Calculated properties

compound; symmetry; case; observed; method; remark; ionization energy [eV]
silica (SiO₂); P2₁/c; (001) facet, t_film = 12.3 Å; SiO2 (amorphous): ionisation energy = 9.4 eV; r2SCAN meta-GGA; -; 8.66
ordered Hg₀.₅Zn₀.₅Te(110) surface; I-42d; t_film = 6.7 Å; -; DFT (PBEsol); -; 5.07
Sr₂SeBr₂; -; point defect Te_Br in a sheet, 1 of 14 replaced; -; HSE03; -; 6.68
In2ZrCl6; C2/m; (001) surface, 22.9 Å film; -; r2SCAN meta-GGA; -; 6.88
magnesium iodide (MgI₂); R-3m; free-standing 2D crystal, layer number N = 1; -; HISS; -; 7.43
HgGaSbTe; R3m; (11-20) surface, 8.9 Å film; -; N12-SX; -; 4.98
ZrP2O6F2; P-3m1; sheet, 2 layers; -; HSE06+D3; -; 9.24
TiMnO₄(001) surface; P2/c; t_film = 9.7 Å; -; HISS; not the ground state; 8.75
BeCdSe₂(100) surface; Pna2₁; t_film = 16.8 Å; -; r2SCAN meta-GGA; -; 6.12
Si₂Te₂I; P-1; free-standing 2D crystal, thickness of 4 layers; -; rVV10; -; 4.92
ordered In₀.₄Ga₀.₆As₀.₈Sb₀.₂(100) surface; I-4m2; t_film = 8.4 Å; -; r2SCAN meta-GGA; -; 4.68
Ga₆PAs₅(100) surface; C2; t_film = 11.9 Å; -; r²SCAN+SOC; -; 5.19